Sc7Ga2Te2 (space group Imm2); PBEsol; elastic shear modulus: 41 GPa; Young's modulus: 104 GPa
orthorhombic Mg2Ru5B4 (space group Pbam); r2SCAN; elastic shear modulus: 129 GPa; Young's modulus: 329 GPa
monoclinic W2NCl9 (space group P2_1/c); r²SCAN+rVV10; elastic shear modulus: 7 GPa; Young's modulus: 18 GPa
Sc3Co2In4 (space group P-6); r2SCAN; elastic shear modulus: 51 GPa; Young's modulus: 128 GPa
cubic Ni2TiSn (space group Fm-3m); r²SCAN+rVV10; elastic shear modulus: 49 GPa; Young's modulus: 134 GPa
orthorhombic NaAl(CO3)(OH)2 (space group Imma); r2SCAN; elastic shear modulus: 24 GPa; Young's modulus: 65 GPa
Mg2SeS (space group P-4m2); r2SCAN; elastic shear modulus: 20 GPa; Young's modulus: 53 GPa
Sc8CoCu2 (space group C2/m); r2SCAN; elastic shear modulus: 37 GPa; Young's modulus: 95 GPa
tetragonal CuGa3As2Se2 (space group P-4m2); r²SCAN+rVV10; elastic shear modulus: 38 GPa; Young's modulus: 98 GPa
orthorhombic Sr2MnAs2 (space group Cmc2_1); r²SCAN+rVV10; elastic shear modulus: 28 GPa; Young's modulus: 70 GPa
orthorhombic HgV2O6 (space group Pbcn); r²SCAN+rVV10; elastic shear modulus: 41 GPa; Young's modulus: 111 GPa
trigonal In2Ga4O9 (space group P-3c1); r2SCAN; elastic shear modulus: 84 GPa; Young's modulus: 223 GPa
tetragonal Ca2Bi (space group I4/mmm); r2SCAN; elastic shear modulus: 27 GPa; Young's modulus: 64 GPa
rhombohedral SbSiTe3 (space group R-3); r²SCAN+D4; elastic shear modulus: 13 GPa; Young's modulus: 33 GPa
Y3WO7 (space group C2221); r2SCAN; elastic shear modulus: 58 GPa; Young's modulus: 156 GPa
rhombohedral Mn4Co5Ga (space group R-3m); r2SCAN; elastic shear modulus: 96 GPa; Young's modulus: 245 GPa